Calculated properties

crystal	space group	system	method	remark	formation energy per atom [eV per atom]	measured
Li2GeF6	P321	-	PET-MAD-S 1.6 (machine-learned potential)	-	-2.98	-
orthorhombic HfRh5	#65	-	HSE	-	-0.58	-
HfZrTiN3	P2/m	-	optB88-vdW	doubtful: it includes the strain energy of another functional's geometry	-2.01	-
Ni4Ag3In3	P2/m	-	MACE-MPA-0 (machine-learned potential)	-	0.04	-
hexagonal ZrIrSn	#189	-	PET-MAD-S 1.6 (machine-learned potential)	-	-0.82	-
rhombohedral Na3AsSe3	#161	-	SevenNet-l3i5 (machine-learned potential)	-	-0.81	-
trigonal BaHgCu2P2	#164	-	r²SCAN	-	-0.34	-
Sc3SbSTe5	R3m	-	r²SCAN+D3(BJ)	-	-1.19	-
orthorhombic Tl2AgSb	#38	-	PET-MAD-S 1.6 (machine-learned potential)	-	0.04	-
cubic MgNbCu4	#216	-	MS0	-	0.04	-
monoclinic Fe2Pt2CoNi2	#12	-	GGA-PBEsol	-	-0.10	-
tetragonal NbNi2	#139	-	MS-PBEl	-	-0.25	-
tetragonal CoCuAgAl3	#139	-	HSE	doubtful: it includes the strain energy of another functional's geometry	-0.18	-
MnIr2Ga	Fm-3m	-	MS-PBEl	-	-0.42	-
tetragonal Ce2Ir3PdSi4	#115	-	GGA-PBEsol	-	-1.00	-
monoclinic YAgSn2S4	#10	-	r²SCAN	-	-0.92	-
rhombohedral IrRu6	#166	-	SG4	-	0.08	-
hexagonal Ga2Se3	#169	-	PET-OMat-S (machine-learned potential)	-	-0.58	Ga2Se3 (cubic, F-43m): formation enthalpy = -0.8474 eV/atom (298 K)
Ni2CuGa	P4/mmm	-	TPSS	doubtful: it includes the strain energy of another functional's geometry	-0.31	-
trigonal MgHg2Te3	#164	-	mBEEF	-	-0.26	-
rhombohedral Hf6GaN	#148	-	DFT-LDA	doubtful: it includes the strain energy of another functional's geometry	-0.67	-
Au4In3Sn3	P3m1	-	GGA-PBEsol	-	-0.22	-
orthorhombic CuHSe	#40	-	optB88-vdW	-	0.04	-
Sr2Ti2P2OF2	I4/mmm	-	SevenNet-l3i5 (machine-learned potential)	-	-2.40	-
tetragonal MnFe3PtNi3	#115	-	r²SCAN	-	-0.08	-
SrIn	R-3m	started as R-3m	DFT-LDA	doubtful: it includes the strain energy of another functional's geometry	-0.37	-
tetragonal Pt5FeZn4	#123	-	DFT-LDA	doubtful: it includes the strain energy of another functional's geometry	-0.49	-
tetragonal PdSn5Sb4	#139	-	GGA-PBEsol	-	-0.03	-
monoclinic Sr2CdPBi	#11	-	MACE-MPA-0 (machine-learned potential)	-	-0.79	-
tetragonal Pd5PbSb	#123	-	MS2	-	-0.38	-
rhombohedral KAgCl3	#167	-	r²SCAN	-	-1.25	-
rhombohedral Sr2MgAsPO8	#160	-	DFT-LDA	doubtful: it includes the strain energy of another functional's geometry	-2.69	-